Calculated properties

Al3Sc in Pm-3m, randomly placed Ga atoms on Al sites, 5.8 per 100 lattice sites, or 8% of the Al sites; DFT (PBEsol); typical Ga–Ga nearest-neighbor distance: 3.31 Å; typical distance d(Ga–Sc) to the closest Sc atom: 2.85 Å; typical distance d(Ga–Al) to the closest Al atom: 2.87 Å; typical Sc–Sc nearest-neighbor distance: 4.04 Å; typical distance d(Sc–Al) to the closest Al atom: 2.87 Å; typical Al–Al nearest-neighbor distance: 2.87 Å
gas-phase abstraction pathway from SiCl4 + SiH3 to SiCl3 + SiH3Cl; transition-state theory with Eckart tunneling on r²SCAN-D4//ωB97X-D3(BJ); log10(k_∞/cm³ molecule⁻¹ s⁻¹) at 200 °C: -18.0
amorphous In-Ga-O with In:Ga = 2:1, O atom (neighbours Ga at 1.97 Å (which has 4 O), In at 2.17 Å (5 O), In at 2.22 Å (6 O), In at 2.24 Å (5 O); 2.65 Å from the defect) at an O vacancy (charge 0; the missing O was bonded to 4 In; nearest metals In at 1.8 Å, In at 1.9 Å, In at 2.4 Å, In at 2.5 Å and Ga at 3.5 Å); r²SCAN with half a core hole (remark: such values missed their lab check; a learned potential made the glass); change in oxygen K-edge X-ray absorption onset energy from that of the same atom without the defect: -0.29 eV; change in oxygen K-edge X-ray absorption centroid energy from that of the same atom without the defect: -0.30 eV
wurtzite AlN, Li_Al–B_Al complex, charge -1, spin 1/2, about C1 symmetry, nucleus: N with 4 Al at 1.88 to 1.90 Å, 2.93 Å from the atom with the most spin; DD-PBE0 on HSE06 geometries; ¹⁴N isotropic hyperfine coupling constant: 1.87 MHz; axial part b of the ¹⁴N hyperfine interaction (A∥ = a_iso + 2b): 1.43 MHz; ¹⁴N quadrupole coupling constant e²qQ/h: -0.10 MHz; net unpaired spin inside the atomic Voronoi polyhedron: 0.023 electrons
Cu in Fm-3m, Ni-N pair (Ni on Cu's site and interstitial N), 108-site supercell; DFT (r2SCAN) (remark: not checked against measurements; only an order of magnitude, with no vibrational entropy); log10 of the equilibrium association constant K = [XY]/([X][Y]) in dilute solution at 100 °C (pair and free-solute concentrations per host atom): 5.7; log10 of the equilibrium association constant K = [XY]/([X][Y]) in dilute solution at 400 °C (pair and free-solute concentrations per host atom): 3.5
the gas-phase oxidative addition Rh(MeCp) + GeH4 → RhH(GeH3)(MeCp); ωB97M-V//ωB97X-D3(BJ) (remark: this method missed its lab check on transition metals' reaction enthalpies; a species has a lower, rearranged form; a species has a lower isomer); molar reaction enthalpy Δ_rH at T = 298 K: -161.9 kJ/mol; reaction Gibbs energy Δ_rG at 100 °C and 1 bar: -103.6 kJ/mol; reaction Gibbs energy Δ_rG at 200 °C and 1 bar: -87.5 kJ/mol; reaction Gibbs energy Δ_rG at 300 °C and 1 bar: -71.5 kJ/mol; reaction Gibbs energy Δ_rG at 400 °C and 1 bar: -55.6 kJ/mol
zinc-blende GaAs in F-43m, interstitial Cr, charge +1, 5 unpaired electrons, no free-carrier scattering, 1e20 defects/cm³; HSE06 (partly with r²SCAN force constants) + T-matrix and Boltzmann transport (remark: the same calculation in r2SCAN missed its lab check on dopants that give free carriers; the defect's scattering is probably a little low; leaves out scattering by the defect's spin or reorientation); suppression of the phonon thermal conductivity at 300 K: 38 %; increase in thermal resistivity at 300 K: 13 m K/kW
tetragonal P42/nmc ZrO2 with Nd substituting 6.25% of the cation sites and charge-compensating vacancies on 1.56% of the O sites, lattice-matched to the polar phase's (111) plane under +2% biaxial strain, own minimum-energy orientation, cation disorder from a single Zr30Nd2O63 SQS; DFT (LDA) (remark: not checked against measurements; the tetragonal cell is distorted, and is tetragonal only on average); shortest cell edge in the pseudocubic setting: 5.093 Å; middle pseudocubic lattice parameter: 5.101 Å; longest pseudocubic lattice constant: 5.190 Å
α-cristobalite SiO2(101) with 4.9 single silanols per nm², reaction O-SiH3* + H2Se → O-SiH2(SeH)* + H2 (co-reactant's ligand exchange; following O-H* + SiH3(NiPr2) → O-SiH3* + HNiPr2; the grafted Si is bonded to one O of the surface), 1.63 nm² cell; rev-vdW-DF2//r²SCAN+rVV10 (remark: r2SCAN+rVV10 missed its lab check on barriers); activation energy from the adsorbed state: 1.58 eV; saddle-point energy relative to the reactant asymptote: 1.20 eV; reverse energy barrier from the product state before desorption: 2.01 eV
short-circuited TaC(111)/Pca2_1-Hf0.5Zr0.5O2(001)/TaC(111) heterostructure with each electrode terminated by its Ta plane, 8 cation planes thick, ordered alloy, rock-salt TaC strained to fit the film, abrupt single-domain model, polarization counted from cubic fluorite, polarized from bottom to top, with one O moved from the film's outermost layer into the electrode at the bottom interface, one per 79 Å², neutral cell; RPBE on r²SCAN+rVV10 geometries (remark: the same calculation in r2SCAN+rVV10 missed its lab check); net energy of relocating that O atom into the electrode: 6.94 eV
diamond-cubic Ge in No. 227, Fe_i defect, at the measured lattice, charge +1, spin 3/2, about C3v symmetry, nucleus: Ge with 4 Ge at 2.43 to 2.44 Å, 4.99 Å from the atom with the most spin; r²SCAN on HSE06 geometries; net unpaired spin inside the atomic Voronoi polyhedron: 0.022 electrons
Co(CO)4 on CH3-covered, Si-terminated CoSi2(111) (CH3 coverage 5.4 nm⁻²), supercell area of 1.12 nm²; rev-vdW-DF2 (remark: the surface itself rearranges); shortest Co–Si bond length between adsorbate and surface: 2.49 Å; shortest Co(adsorbate)–Co(surface) bond length: 2.70 Å; shortest C–Co bond length between adsorbate and surface: 1.80 Å; shortest C–Si bond length between adsorbate and surface: 2.16 Å; shortest O–Si bond length between adsorbate and surface: 1.85 Å; max. Co-C bond length (adsorbate): 1.87 Å